Task: estimate the r²SCAN result for LaTe₃ [Cmcm] (r2SCAN-optimized geometry with lattice parameters a < c < b) (remark: without dispersion, so weakly bound layers or chains may lie too far apart).
Answer: ballistic-limit conductance per cross-sectional area, current crossing the (001) plane 0.466 ×10¹⁵ S/m², ballistic-limit conductance per cross-sectional area, current crossing the (100) plane 0.465 ×10¹⁵ S/m², ballistic-limit conductance per cross-sectional area, current crossing the (010) plane 0.0227 ×10¹⁵ S/m², ballistic-limit conductance per cross-sectional area, current crossing the (110) plane 0.459 ×10¹⁵ S/m², ballistic-limit conductance per cross-sectional area, current crossing the (101) plane 0.387 ×10¹⁵ S/m² and ballistic-limit conductance per cross-sectional area, current crossing the (011) plane 0.460 ×10¹⁵ S/m²

Task: estimate the r²SCAN result for an O atom (bonded to 4 Zn; 2.91 Å from the defect) at an O vacancy holding two H (charge +2; as one H on metal and a hydroxyl; the missing O was bonded to 3 In and 1 Zn; nearest metals Zn at 2.1 Å, In at 2.1 Å, In at 2.2 Å, In at 2.7 Å and Zn at 2.8 Å) in amorphous In-Zn mixed oxide with a molar In-to-Zn ratio of 1:3 (remark: not checked against measurements; a learned potential made the glass; without the cell's charged background, about 0.2 eV higher per unit of positive charge; with the core hole its sign may differ).
Answer: initial-state O 1s core-level shift (CLS) from the mean O binding energy in the defect-free film 0.20 eV and initial-state O 1s core-level binding energy shift relative to the same atom in the defect-free structure 0.10 eV

Task: estimate the PBEsol ΔSCF on r²SCAN+rVV10 geometries result for a surface Co atom (bonded to 9 Co, and to 2 Si of the adsorbate; 0.1 Å above the adsorbate-free surface's top heavy atom) beside reacted Si2Cl6 (split into Cl3Si2 (on Co) and 3 × Cl (on Co)) on Co(0001) (clean surface) (at a coverage of 1.19/nm²) (remark: its lab check passed, but had no case like this; its calibration, in a metal, may not carry over; other products may be lower; about the mean of a spin-split line).
Answer: cobalt 2p3/2 electron binding energy below the Fermi level after calibration against a single experimental peak 778.36 eV

Q: What does LAK on r²SCAN geometries give for an O atom (neighbours Zn at 1.93 Å (which has 4 O), Zn at 2.05 Å (4 O), In at 2.18 Å (6 O), In at 2.39 Å (6 O); 2.59 Å from the defect) at an O vacancy (charge 0; the missing O was bonded to 1 In, 1 Ga and 2 Zn; nearest metals Ga at 1.5 Å, Zn at 1.8 Å, In at 2.3 Å, Zn at 2.6 Å and Ga at 3.4 Å) in a-InGaZnO₄ obtained at a quenching rate of 270 K ps⁻¹ (remark: such values missed their lab check; a learned potential made the glass; the structure isn't a minimum in HSE06; includes a lasting rearrangement of the glass; the sign means little, as η is near 1)?
A: The oxygen-17 quadrupolar coupling C_Q is -1.22 MHz and the asymmetry parameter of the nuclear quadrupole interaction is 0.98.